Calculations on the reaction Cu(Me-amd)* → Cu* + Me-amd* on Al-terminated θ-CuAl2(001) precovered with 15.7 Al per nm² (1.46 nm² cell, Me-amd: N,N'-dimethylacetamidinate) with harmonic transition-state theory on rev-vdW-DF2 (remark: this method missed its lab check on clean surfaces' barriers; the surface itself rearranges; an adsorbed state may be short-lived; may be too fast, as any rise to the separated fragments isn't counted) yield a log10 of the rate constant of the forward reaction in s⁻¹ at 200 °C of 8.1, a log10 of the rate constant of the forward reaction in s⁻¹ at 300 °C of 8.9 and a log10 of the rate constant of the forward reaction in s⁻¹ at 400 °C of 9.4.
With harmonic transition-state theory on RPBE//rev-vdW-DF2, we obtain for the reaction Rh(CH2CHCHCH2)(Cp)* → Rh(Cp)* + CH2CHCHCH2* on Rh(211) precovered with 1.7 (Cp) per nm² (cell cross-section 1.78 nm^2) (remark: the layer rearranges into a higher form than its reference, and a lower one may exist; the search may have missed a lower arrangement of the layer; may be too fast, as any rise to the separated fragments isn't counted; the reactant is unbound in this method, so this means little) a log10 of the rate constant of the forward reaction in s⁻¹ at 200 °C of 8.7, a log10 of the rate constant of the forward reaction in s⁻¹ at 300 °C of 9.4 and a log10 of the rate constant of the forward reaction in s⁻¹ at 400 °C of 10.0.
With harmonic transition-state theory on RPBE//rev-vdW-DF2, we obtain for the loss of one O atom from adsorbed MoOCl4 to the Mo(321) surface, leaving MoCl4* and O*, at a boron precoverage of 16.2 atoms per nm² (cell cross-section 1.11 nm^2) (remark: it may split as it lands; the search may have missed a lower arrangement of the layer; the barrier may be far too high, as the top wasn't joined to the reactant; no saddle, as the path falls straight to the products; may be too fast, as any rise to the separated fragments isn't counted) a log10 of the rate constant of the forward reaction in s⁻¹ at 200 °C of 2.9, a log10 of the rate constant of the forward reaction in s⁻¹ at 300 °C of 4.5 and a log10 of the rate constant of the forward reaction in s⁻¹ at 400 °C of 5.7.
With harmonic transition-state theory on optB88-vdW//rev-vdW-DF2, we obtain for the reaction Ru(chd)(CO)3* + O* → Ru(CO)3* + cyclo[CH(O)CH2CH2CHCHCH]* on Ru(10-11) (chd: 1,3-cyclohexadiene) (remark: the same calculation in rev-vdW-DF2 missed its lab check on barriers; only an estimate, as no saddle converged) a log10(k_f/s⁻¹) at 200 °C, per site at unit coverages of -8.7, a log10(k_f/s⁻¹) at 300 °C, per site at unit coverages of -4.9 and a log10(k_f/s⁻¹) at 400 °C, per site at unit coverages of -2.2.
With harmonic transition-state theory on rev-vdW-DF2, we obtain for bond cleavage in CH3CH(CH3)OH* to yield CH3CH(CH2)OH* and H* on Ir(111) with an acetylacetonate adlayer of 3.1 ligands nm⁻² (1.61 nm² cell, acac: acetylacetonate) (remark: this method missed its lab check on clean surfaces' barriers; the layer has a lower arrangement that the search missed; the layer rearranges into a higher form than its reference, and a lower one may exist; the search may have missed a lower arrangement of the layer; may be too fast, as any rise to the separated fragments isn't counted) a log10 of the rate constant of the forward reaction in s⁻¹ at 200 °C of -1.2, a log10 of the rate constant of the forward reaction in s⁻¹ at 300 °C of 1.1, a log10 of the rate constant of the forward reaction in s⁻¹ at 400 °C of 2.7 and a log₁₀ of the reaction probability per gas-surface collision at 300 °C, without blocking by the layer of -12.8.
Calculations on the reaction Mo((CH3)3CN)2(N(CH3)2)2* → Mo((CH3)3CN)2(N(CH3)2)* + N(CH3)2* on Si-terminated tetragonal MoSi2(112) precovered with 4.8 Cl per nm² (1.65 nm² cell) with harmonic transition-state theory on rev-vdW-DF2 (remark: this method missed its lab check on clean surfaces' barriers; the surface itself rearranges; the layer rearranges into a higher form than its reference, and a lower one may exist; may be too fast, as any rise to the separated fragments isn't counted) yield a log10 of the rate constant of the forward reaction in s⁻¹ at 200 °C of 0.6, a log10 of the rate constant of the forward reaction in s⁻¹ at 300 °C of 2.7 and a log10 of the rate constant of the forward reaction in s⁻¹ at 400 °C of 4.1.
Calculations on the reaction Co(iPr-amd)2* + H* → Co(iPr-amd)* + HiPr-amd* on Co/Si-terminated CoSi2(110) (HiPr-amd: N,N'-diisopropylacetamidine, iPr-amd: N,N'-diisopropylacetamidinate) with harmonic transition-state theory on r²SCAN+rVV10//rev-vdW-DF2 (remark: the same calculation in rev-vdW-DF2 missed its lab check on barriers; the saddle is only one stage's, and another may be higher; the barrier may be far too high, as the path may not begin at the reactant's lowest pose; DFT didn't follow the whole path) yield a log10(k_f/s⁻¹) at 200 °C, per site at unit coverages of 5.7, a log10(k_f/s⁻¹) at 300 °C, per site at unit coverages of 6.9, a log10(k_f/s⁻¹) at 400 °C, per site at unit coverages of 7.8 and a base-10 logarithm of the per-site reverse rate constant in s⁻¹ at 300 °C and unit coverages of -20.0.
Calculations on the reaction AlH(CH3)2* → Al(CH3)2* + H* on Al/Co-terminated CoAl(110) precovered with 14.3 Al per nm² (0.91 nm² cell) with harmonic transition-state theory on optB88-vdW//rev-vdW-DF2 (remark: the same calculation in rev-vdW-DF2 missed its lab check on clean surfaces' barriers; it may split as it lands) yield a log10 of the rate constant of the forward reaction in s⁻¹ at 200 °C of 11.9, a log10 of the rate constant of the forward reaction in s⁻¹ at 300 °C of 12.2 and a log10 of the rate constant of the forward reaction in s⁻¹ at 400 °C of 12.4.
Calculations on the reaction SiCl4* → SiCl3* + Cl* on Co/Si-terminated CoSi(100) precovered with 3.4 PF3 per nm² (1.17 nm² cell) with harmonic transition-state theory on RPBE//rev-vdW-DF2 (remark: DFT didn't follow the whole path; may be too fast, as any rise to the separated fragments isn't counted; the reactant is unbound in this method, so this means little) yield a log10 of the rate constant of the forward reaction in s⁻¹ at 200 °C of 1.4, a log10 of the rate constant of the forward reaction in s⁻¹ at 300 °C of 3.2 and a log10 of the rate constant of the forward reaction in s⁻¹ at 400 °C of 4.5.
Calculations on the reaction Al(CH3CH(CH2)CH3)(EtCp)* → Al(EtCp)* + CH3CH(CH2)CH3* on Al-terminated RuAl(100) with harmonic transition-state theory on r²SCAN+rVV10//rev-vdW-DF2 (remark: the same calculation in rev-vdW-DF2 missed its lab check on barriers) yield a log10 of the rate constant of the forward reaction in s⁻¹ at 200 °C of 3.5, a log10 of the rate constant of the forward reaction in s⁻¹ at 300 °C of 5.5, a log10 of the rate constant of the forward reaction in s⁻¹ at 400 °C of 6.8 and a base-10 logarithm of the per-site reverse rate constant in s⁻¹ at 300 °C and unit coverages of 8.3.
Calculations on Al(CH3)3F* → Al(CH3)3* + F* on the Al-terminated D0₂₃ ZrAl3(110) surface with harmonic transition-state theory on RPBE//rev-vdW-DF2 yield a log10 of the rate constant of the forward reaction in s⁻¹ at 200 °C of -1.0, a log10 of the rate constant of the forward reaction in s⁻¹ at 300 °C of 1.3, a log10 of the rate constant of the forward reaction in s⁻¹ at 400 °C of 3.0 and a base-10 logarithm of the per-site reverse rate constant in s⁻¹ at 300 °C and unit coverages of 1.0.
With harmonic transition-state theory on r²SCAN+rVV10//rev-vdW-DF2, we obtain for CH3C(CH3)NCH* → CH3C(CH3)N* + CH* on Al-terminated NiAl(100) (remark: the same calculation in rev-vdW-DF2 missed its lab check on barriers; a structure isn't fully relaxed) a log10 of the rate constant of the forward reaction in s⁻¹ at 200 °C of 6.4, a log10 of the rate constant of the forward reaction in s⁻¹ at 300 °C of 7.7, a log10 of the rate constant of the forward reaction in s⁻¹ at 400 °C of 8.7 and a base-10 logarithm of the per-site reverse rate constant in s⁻¹ at 300 °C and unit coverages of -3.5.
Calculations on the reaction HfH(NH2)(Cp)* → HfH(NH2)* + (Cp)* on Hf/N-terminated HfN(100) with harmonic transition-state theory on optB88-vdW//rev-vdW-DF2 (remark: the same calculation in rev-vdW-DF2 missed its lab check on barriers; a much lower path may exist; DFT didn't follow the whole path) yield a log10 of the rate constant of the forward reaction in s⁻¹ at 200 °C of -1.6, a log10 of the rate constant of the forward reaction in s⁻¹ at 300 °C of 0.9, a log10 of the rate constant of the forward reaction in s⁻¹ at 400 °C of 2.8 and a base-10 logarithm of the per-site reverse rate constant in s⁻¹ at 300 °C and unit coverages of 6.9.
With harmonic transition-state theory on RPBE//rev-vdW-DF2, we obtain for the step TiF* + H* → Ti* + HF* on the Si/Ti-terminated Ti5Si3(0001) surface (remark: the program warned about an electronic state) a log10(k_f/s⁻¹) at 200 °C, per site at unit coverages of -17.5, a log10(k_f/s⁻¹) at 300 °C, per site at unit coverages of -12.0, a log10(k_f/s⁻¹) at 400 °C, per site at unit coverages of -8.1 and a base-10 logarithm of the per-site reverse rate constant in s⁻¹ at 300 °C and unit coverages of 12.8.
With harmonic transition-state theory on r²SCAN+rVV10//rev-vdW-DF2, we obtain for the reaction SiHBr2* → SiHBr* + Br* on Si-terminated Mo5Si3(110) (remark: the same calculation in rev-vdW-DF2 missed its lab check on barriers) a log10 of the rate constant of the forward reaction in s⁻¹ at 200 °C of 3.7, a log10 of the rate constant of the forward reaction in s⁻¹ at 300 °C of 5.3, a log10 of the rate constant of the forward reaction in s⁻¹ at 400 °C of 6.4 and a base-10 logarithm of the per-site reverse rate constant in s⁻¹ at 300 °C and unit coverages of 1.9.
With harmonic transition-state theory on r²SCAN+rVV10//rev-vdW-DF2, we obtain for the elementary step SiH3Cl* → SiH3* + Cl* on Mo3Si(110) (Si termination) with N(CH3)2 pre-adsorbed at 3.7 per nm² (cell cross-section 1.35 nm^2) (remark: the same calculation in rev-vdW-DF2 missed its lab check on clean surfaces' barriers; an adsorbed state may be short-lived; the layer rearranges into a higher form than its reference, and a lower one may exist; the search may have missed a lower arrangement of the layer) a log10 of the rate constant of the forward reaction in s⁻¹ at 200 °C of 8.3, a log10 of the rate constant of the forward reaction in s⁻¹ at 300 °C of 9.1 and a log10 of the rate constant of the forward reaction in s⁻¹ at 400 °C of 9.6.
Calculations on the reaction SiCl4* → SiCl3* + Cl* on Si-terminated PtSi(011) (axes b < a < c) precovered with 5.7 Cl per nm² (cell cross-section 1.58 nm^2) with harmonic transition-state theory on optB88-vdW//rev-vdW-DF2 (remark: the same calculation in rev-vdW-DF2 missed its lab check on clean surfaces' barriers; the surface itself rearranges; the barrier may be too high, as the path starts above the reactants' lowest state; the saddle has no imaginary mode on a rigid slab; the layer rearranges into a higher form than its reference, and a lower one may exist; may be too fast, as any rise to the separated fragments isn't counted) yield a log10 of the rate constant of the forward reaction in s⁻¹ at 200 °C of -10.5, a log10 of the rate constant of the forward reaction in s⁻¹ at 300 °C of -6.6 and a log10 of the rate constant of the forward reaction in s⁻¹ at 400 °C of -3.9.
With harmonic transition-state theory on RPBE//rev-vdW-DF2, we obtain for the reaction Al(N(CH3)2)Cl* → Al(N(CH3)2)* + Cl* on Al/Cu-terminated η2-CuAl(001) (axes b < c < a) a log10 of the rate constant of the forward reaction in s⁻¹ at 200 °C of 4.4, a log10 of the rate constant of the forward reaction in s⁻¹ at 300 °C of 5.8, a log10 of the rate constant of the forward reaction in s⁻¹ at 400 °C of 6.8 and a base-10 logarithm of the per-site reverse rate constant in s⁻¹ at 300 °C and unit coverages of 8.0.